Simulation summary

SrMn<sub>2</sub>Bi<sub>2</sub> (#164) by DFT-HSE06 (remark: not the ground state) => near-Fermi-level density of states (DOS, window half-width ≈ 0.2 eV) 0.030 states/eV per atom, DOS spin polarization near E<sub>F</sub> -49.14 %, shear modulus (VRH average) 22.42 GPa, Hill-averaged Young's modulus 56.30 GPa, c<sub>11</sub> 72.28 GPa, c<sub>12</sub> 26.12 GPa
SrAu<sub>2</sub>CuGe (#44) by DFT-r2SCAN => near-Fermi-level density of states (DOS, window half-width ≈ 0.2 eV) 0.386 states/eV per atom, direction-averaged ω<sub>p</sub> 4.757 eV, direction-averaged ρλ 15.98 10⁻¹⁶ Ω m²
WGa2 (R-3m) by WC => near-Fermi-level density of states (DOS, window half-width ≈ 0.2 eV) 0.664 states/eV per atom
Cu<sub>3</sub>Pt (#166) by vdW-DF-C09 => near-Fermi-level density of states (DOS, window half-width ≈ 0.2 eV) 0.404 states/eV per atom, average band velocity magnitude at E<sub>F</sub> 7.009 10⁵ m/s
C15 LaNi2 (Fd-3m) by DFT-PBEsol => near-Fermi-level density of states (DOS, window half-width ≈ 0.2 eV) 0.588 states/eV per atom
Mg4Au2In (R-3m) by BEEF-vdW => near-Fermi-level density of states (DOS, window half-width ≈ 0.2 eV) 0.358 states/eV per atom
SrAu2 (Fd-3m) by DFT (LDA) => near-Fermi-level density of states (DOS, window half-width ≈ 0.2 eV) 0.646 states/eV per atom
Ta<sub>2</sub>WMoC<sub>4</sub> (#38) by optB88-vdW => near-Fermi-level density of states (DOS, window half-width ≈ 0.2 eV) 0.641 states/eV per atom
Cu<sub>3</sub>PtGa<sub>4</sub> (#123), in the unit cell of Ir<sub>3</sub>PtGa<sub>4</sub> by DFT-PBEsol => near-Fermi-level density of states (DOS, window half-width ≈ 0.2 eV) 0.357 states/eV per atom
HfNiAs (#194) by MS-PBEl => near-Fermi-level density of states (DOS, window half-width ≈ 0.2 eV) 0.579 states/eV per atom
NbZr<sub>2</sub>CN<sub>2</sub> (#107) by DFT-HSE06 => near-Fermi-level density of states (DOS, window half-width ≈ 0.2 eV) 0.266 states/eV per atom
MgTiGa<sub>2</sub> (#123), uniaxial strain ∥ [001]: -0.8% by DFT-r2SCAN => near-Fermi-level density of states (DOS, window half-width ≈ 0.2 eV) 0.342 states/eV per atom, average band velocity magnitude at E<sub>F</sub> 5.706 10⁵ m/s, strain energy E<sub>s</sub> 0.494 meV/atom, axial stress under uniaxial loading (tensile positive) -1.264 GPa